formula & case & method & remark & result \\
\hline
germanium (100) surface in the 2×1 reconstruction with one bromine atom at each end of every dimer & etch step (*Ge)2(*GeBr)GeBr + HBr(g) → (*Ge)(*GeBr)GeBr2 + *GeH (HBr breaking the Ge-Ge back bond), lateral cell size: 1.28 nm² & transition-state theory on RPBE//r2SCAN+rVV10 & r2SCAN+rVV10 missed its lab check on barriers; a higher saddle may lie on the way; a lower path may exist & log10 of the forward rate per vacant site (s⁻¹) from the gas at a reactant partial pressure of 1 Torr and 25 °C -37.0; log10 of the forward rate per vacant site (s⁻¹) from the gas at a reactant partial pressure of 1 Torr and 250 °C -20.0; log10 of the forward rate per vacant site (s⁻¹) from the gas at a reactant partial pressure of 1 Torr and 600 °C -10.8 \\
a-InGaZnO (In:Ga:Zn = 1:3:2) & Zn atom (bonded to 5 O at 1.96 to 2.42 Å), melt-quench model no. 3, without defects & r2SCAN with semicore states & such values missed their lab check; a learned potential made the glass & ⁶⁷Zn quadrupole coupling C_Q (eQV_zz/h) 19.4 MHz \\
Cu2O(100) with 5.6 bridging OH/nm² (model of native copper oxide) & reaction aniline → NHPh* + H* (by N-H scission), 1.43 nm² supercell, gas pressure 10 Pa & transition-state theory on HSE06-D3(BJ)//r2SCAN+rVV10 & r2SCAN+rVV10 missed its lab check on sticking probabilities; the product can fall back, so it assumes a further step that takes 1 s; with estimated vibrations & log₁₀ of the net reaction rate per surface site (s⁻¹) at 150 °C, side reactions ignored -1.8; log₁₀ of the net reaction rate per surface site (s⁻¹) at 250 °C, side reactions ignored -4.2; log₁₀ of the net reaction rate per surface site (s⁻¹) at 350 °C, side reactions ignored -5.7; log₁₀ of the net reaction rate per surface site (s⁻¹) at 450 °C, side reactions ignored -6.9 \\
O vacancy in the near-interface region of amorphous Al2O3 on (001)-oriented bixbyite In2O3 & site in the amorphous Al2O3 film, 1.9 Å off interface 2, CN = 3 (Al) & HSE06 & one site in one model; a lower structure may be missing; this method missed its lab check & effective correlation energy U_eff at charge state +1 -1.26 eV \\